formula & space group & case & method & remark & result \\
\hline
Si$_{36}$O$_{75}$H$_6$ model of amorphous SiO$_2$ with a 1:6 OH-to-Si ratio & - & one Cl2 molecule, min.-energy site, 1 cell, d(center–nearest atom) = 3.03 Å in pristine glass, min. contact d(Cl···H) = 2.29 Å & r2SCAN on r2SCAN+rVV10 geometries & not checked against measurements; the glass is a bond-switching model & E(host + dissolved gas) − E(host) − E(free gas) -0.20 eV \\
monolayer of MoS2, then modified (S replaced by F: 1.4 per nm²) & - & recoil ejection of F from the surface, kick along the outward normal to the F atom, which has 3 F-Mo bonds to the surface and lies 0.27 Å below the highest atom, 1.40 nm² cell at 0 K, one trajectory after a recoil of 5.063 eV & r2SCAN molecular dynamics & the fragment may still share charge with the slab where its flight was stopped & force pulling the F atom back toward the surface at 7.73 fs 2.44 eV/Å; force pulling the F atom back toward the surface at 16.59 fs 2.12 eV/Å; force pulling the F atom back toward the surface at 25.3 fs 1.43 eV/Å; force pulling the F atom back toward the surface at 37.49 fs 0.87 eV/Å; force pulling the F atom back toward the surface at 51.49 fs 0.53 eV/Å; force pulling the F atom back toward the surface at 64.27 fs 0.21 eV/Å \\
gas-phase dissociation SiCpMe3 → SiMe3 + Cp & - & - & CCSD(T)//ωB97X-D3(BJ) & not checked against measurements & BDE(0 K) 3.30 eV \\
Si(111), with one CH3 on each top Si atom & - & O atom (bonded to 2 Si of the surface; one of 2 alike) of reacted RuO4 (split into HORu (with H from the slab, on C) and 3 × O (on Si)), coverage 0.87 per nm² & r2SCAN+rVV10 & other products may be lower & shortest O–Si bond length to the surface 1.60 Å; longest O–Si bond length to the surface 1.66 Å; height along the surface normal, measured from the adsorbate-free slab's topmost heavy atom -2.4 Å \\
zirconium(III) nitride & Fm$\bar{3}$m & sheared along [1$\bar{1}$0] on the (110) plane with hydrostatic pressure held at 4 GPa, remaining stresses relaxed, stress and strain referenced to the hydrostatically compressed crystal & r2SCAN & past the first instability in r2SCAN & strain enthalpy at 14% shear strain 155.0 meV per atom; strain enthalpy at 17.5% shear strain 228.0 meV per atom; strain enthalpy at 21% shear strain 302.2 meV per atom; strain enthalpy at 24.5% shear strain 374.7 meV per atom \\
ordered Mg$_{0.125}$Zn$_{0.875}$Se & F$\bar{4}$3m & point defect Bi$_{\mathrm{Se}}$, ordered alloy, 16e site, CN = 4 (Zn), mean bond 2.47 Å & r2SCAN with HSE06 band edges & a charge may not be stable; this method missed its lab check & most positive stable charge state 2 e \\
reaction Ir(EtCp)(cod)* → Ir(cyclo[CCH2CH2CHCHCH2CH2CH])(EtCp)* + H* on Ir(111) precovered with 3.7 CO per nm² & - & 1.61 nm² cell, cod: 1,5-cyclooctadiene & rev-vdW-DF2 & - & TS C···H distance (bond cleavage) 1.69 Å; magnitude of the TS imaginary frequency with the slab atoms held fixed 812 cm-1; net Bader charge on the adsorbate in the activated complex 0.33 e; zero-point energy correction to the forward activation energy -0.17 eV \\
reduction [Cu(C$_6$H$_8$N$_3$O$_2$)(H$_2$O)$_4$]⁺ + e⁻ = [Cu(C$_6$H$_8$N$_3$O$_2$)(H$_2$O)] + 3 H$_2$O in aqueous solution & - & ligand, in any protonation state: L-histidinate & ωB97M-V/SMD//B3LYP-D4 with 12 explicit outer waters & the method's mean absolute error on like measurements is 0.19 V & standard reduction potential E° versus the standard hydrogen electrode -0.10 V \\